DFT-r2SCAN predicts that the V-Pd compound VPd$_{7}$ in No. 139 has a lattice constant a of 3.905 Å, a lattice constant c of 15.33 Å, a density of 11.31 g/cm³, a mean distance to the nearest neighbour of 2.694 Å and a shortest distance between two atoms of 2.671 Å.

r²SCAN+D3(BJ) predicts that the point defect Pb$_{\mathrm{Zr}}$ (site 1 of 3) in P2 Se4 Zr5 in No. 12 (1 of 15 replaced) has a lattice constant a of 6.439 Å, a lattice constant b of 3.717 Å, a lattice constant c of 19.59 Å, a mean distance from the doped site to its 6 nearest neighbours of 2.945 Å and a change in volume per atom of 2.494 %.